First-principles data

HSE06 predicts that the (101) surface of Ti4Ru5Ge in P4/mmm (6.0 Å film) has a work function Φ of 3.53 eV. r²SCAN+SOC predicts that the (110) surface of La5SiTe4 in #87 (film 14.2 angstroms in thickness) has a work function Φ of 2.80 eV.